DFT results

Within HSE06 ΔSCF on r2SCAN geometries, the N_O–Hᵢ complex in zircon-type hafnium silicate (charge 0, atom: Hf with 7 O at 2.09 to 2.31 Å, 1 N at 2.17 Å and 1 H at 2.40 Å, 2.2 Å from the defect) (remark: such values missed their lab check, which had only other elements; the frozen core may make Hf's shifts 10 to 20% too large) is found to have a Hf 4f core-level shift relative to the perfect crystal of -0.22 eV. Within r2SCAN ΔSCF, Rh_Hf in monoclinic hafnia (space group P2₁/c, monoclinic) (charge -3, atom: Hf with 7 O at 2.06 to 2.31 Å and 1 Rh at 2.70 Å, 2.7 Å from the defect) (remark: such values missed their lab check, which had only other elements; the frozen core may make Hf's shifts 10 to 20% too large) is found to have a Hf 4f core-level shift relative to the perfect crystal of -1.03 eV, an initial-state term of ΔEB(Hf 4f) (defective minus perfect crystal) of -0.75 eV and a final-state term of the Hf 4f CLS (referenced to the defect-free bulk) of -0.28 eV.